DFT results

Compound  Space group  Case  Theory  Remark  Calculated bandgap [eV]  experiment
tetragonal Ti2InGa  No. 123  -  PBEsol+DMFT  -  0.00  -
α-tantalum hemicarbide  -  -  HISS  -  0.00  band gap 0 eV (a metal, no gap)
cubic Nb3AsN  No. 221  -  DFT (LDA)  -  0.00  -
trigonal InGa5P3Bi3  No. 156  -  WC  -  0.00  -
orthorhombic BeCdSe2  No. 26  -  GLLB-SC  -  2.70  -
orthorhombic lanthanum tantalate  -  -  hybrid DFT (HSE06)  -  5.05  -
rhombohedral KAgF6  No. 166  -  DFT (r2SCAN)  doubtful: two programs disagree under PBEsol  1.87  -
cubic NiAgGaAl  No. 216  -  r²SCAN+rVV10  -  0.00  -
ZrPtSi  Pnma  -  hybrid DFT (HSE06)  -  0.00  -
orthorhombic Ra3BaO4  No. 65  on the lattice of Ra3SrO4  hybrid DFT (HSE06)  -  2.96  -
AgCu3O2  P2  on the lattice of InCu3O2  MGGAC  -  0.54  -
rhombohedral Ba2AsI  No. 160  -  DFT-PBEsol  -  1.24  -
rhombohedral strontium titanate  No. 161  -  GW (G₀W₀@HSE06)  -  4.00  SrTiO3 (perovskite): band gap 3.2 eV (approximate value)
triclinic Cu2ZnSnS3Se  No. 1  -  GW (G₀W₀@HSE06)  -  1.01  -
β-cristobalite SiO2  I-42d  -  DD-PBE0  -  10.54  SiO2 (phase not stated): band gap 8.8 eV (approximate value)
orthorhombic Ta3ZrC4  No. 47  -  hybrid DFT (HSE06)  -  0.00  -
KSnFI2  P21/m  -  GW (G₀W₀@r²SCAN)  -  4.06  -
VRu2Si  Fm-3m  -  HSEsol  not the ground state  0.00  -
tetragonal Cu2InGaSe4  No. 82  +1% uniaxial strain along [110]  DFT (LDA)  -  0.00  -
Cs2PbClBr5  I4mm  -  hybrid DFT (HSE06)  -  1.62  -
orthorhombic Zn2CdSe3  No. 24  -  HISS  -  1.65  -
monoclinic MgSbTe2Br  No. 12  on the lattice of MgSbSe2Br  r²SCAN0  -  2.29  -
hexagonal Zr3Cd3Cu2  No. 189  on the lattice of Zr3Au3Cu2  HSEsol  -  0.00  -
trigonal Ga5AlN2P4  No. 156  -  DFT (r2SCAN)  -  0.00  -